Calculated properties

Calculations on a t-ZrO2 (101) slab in vacuum (P42/nmc, 5 cation layers) (indexed with a = 3.6 Å, b = 3.6 Å, c = 5.2 Å, 4 × (O → NH) per 45 Å² on each surface) with LDA on r²SCAN+rVV10 geometries (remark: not checked against measurements; sensitive to the arrangement of H) yield an absolute vacuum-level difference between the two surfaces of 0.01 eV.